Calculated properties

Task: estimate the PBEsol result for HfTa6Mo5 (P4/mmm).
Answer: rigidity modulus 73 GPa and E-modulus 197 GPa

Q: What does r2SCAN give for Zr$_{2}$ON$_{2}$ (Ibca)?
A: The rigidity modulus is 100 GPa and the E-modulus is 260 GPa.

Q: What does r2SCAN give for BPON$_{2}$ (Cc)?
A: The rigidity modulus is 151 GPa and the E-modulus is 355 GPa.

Task: estimate the r2SCAN result for PrTiN$_{2}$ (Pmmn).
Answer: rigidity modulus 97 GPa and E-modulus 245 GPa

Task: estimate the r²SCAN+rVV10 result for Li$_{2}$CdZnGa$_{6}$As$_{8}$ (Pmm2).
Answer: rigidity modulus 45 GPa and E-modulus 111 GPa

Task: estimate the r2SCAN result for AlSi$_{2}$As (R3m).
Answer: rigidity modulus 55 GPa and E-modulus 134 GPa

Task: estimate the r²SCAN+rVV10 result for As$_{2}$O$_{2}$S (P1).
Answer: rigidity modulus 8 GPa and E-modulus 20 GPa

Task: estimate the r²SCAN+rVV10 result for Ta$_{2}$Fe$_{4}$ZnSn (P4/mmm).
Answer: rigidity modulus 96 GPa and E-modulus 240 GPa

Q: What does r2SCAN give for Mg$_{6}$Si$_{4}$C$_{4}$O$_{7}$ (P$\bar{3}$m1)?
A: The rigidity modulus is 149 GPa and the E-modulus is 354 GPa.

Q: What does r2SCAN give for SrBe$_{4}$ZrO$_{7}$ (P6$_{3}$mc)?
A: The rigidity modulus is 116 GPa and the E-modulus is 291 GPa.

Q: What does r2SCAN give for Rb2CuTaTe4 (Fddd)?
A: The rigidity modulus is 7 GPa and the E-modulus is 18 GPa.

Task: estimate the r²SCAN+U result for BiNiO3 (Pnma).
Answer: rigidity modulus 67 GPa and E-modulus 172 GPa

Task: estimate the r2SCAN result for SnSi$_{10}$N$_{14}$ (P2$_{1}$/m).
Answer: rigidity modulus 83 GPa and E-modulus 208 GPa

Q: What does r²SCAN+rVV10 give for AlNOF$_{4}$ (P2$_{1}$)?
A: The rigidity modulus is 30 GPa and the E-modulus is 74 GPa.

Q: What does r2SCAN give for LiBaIr (P$\bar{6}$m2)?
A: The rigidity modulus is 17 GPa and the E-modulus is 44 GPa.

Q: What does r2SCAN give for LiCo$_{3}$Ni$_{4}$Si$_{14}$ (C2/m)?
A: The rigidity modulus is 90 GPa and the E-modulus is 231 GPa.